First-principles data

## P impurity in strained Si(001) under Sb (ε = +3.5%, Δμ_Sb = −0.44 eV)
DFT (r2SCAN) results
surface free energy: 0.718 J m-2
surface-clearing potential: -1.15 eV
distance to the nearest phase transition: 0.64 eV
energy of the segregated relative to the unsegregated state: -0.608 eV